DFT results

[r2SCAN+rVV10] tetragonal CsMnSb in P4/nmm: magnetization M = 0.00 μB/atom
[r2SCAN+rVV10] orthorhombic KSrI3 in Pnma: magnetization M = 0.00 μB/atom